formula, space group, system, functional, remark, result
titanium indium tin carbide (Ti4InSnC2), #187, "(11-20) surface plane, 4.7 Å slab", HSE12s, doubtful: it includes the strain energy of another functional's geometry, γ_surf 2.3 J/m²
TlAsTe2(11-20) surface, #160, 8.3 Å slab, optB88-vdW, -, conduction band minimum below the vacuum level 3.8 eV
Ag12Zn3Ga intermetallic, #123, "neutral silver vacancy (V_Ag) (site 1 of 5), 32 atoms per supercell, pure elements as reference", GGA-PBEsol, -, defect formation energy 0.8 eV
TiCoAl, I4mm, "Nb substituting for Ti, 1 in 9", r²SCAN+SOC, -, electronic density of states near the Fermi level (within about 0.4 eV) 0.876 states/eV per atom
SrAu3Zn2 intermetallic, #191, "aluminum on the zinc site (Al_Zn), 1/12 substitution", GGA-PBEsol, -, energy of substitution -0.3 eV
LaYCu2Hf4N8, #38, -, GGA-PBEsol, -, formation energy per atom -1.4 eV atom⁻¹
Sc4CP2(010) surface, #55, 10.3 Å slab, r²SCAN+D3(BJ), -, γ_surf 2.0 J/m²
Fe6Co4PdNi, P2/m, -, GGA-PBEsol, -, lattice parameter along the a axis 6.134 angstrom; lattice constant b 3.035 angstrom; c 7.748 angstrom
Au3GaSn intermetallic, #11, "(010) surface plane, 4.2 Å slab", GGA-PBEsol, -, γ_surf 0.7 J/m²
PtSeTe(010) surface, #11, 3.9 Å slab, mBEEF, -, work function φ 4.5 eV
Ag2In3 intermetallic, #12, "(100) surface plane, 9.0 Å slab", GGA-PBEsol, -, γ_surf 0.5 J/m²
potassium bismuth sulfide (KBiS2), #164, "(11-20) surface plane, 8.1 Å slab", r²SCAN, -, γ_surf 0.3 J/m²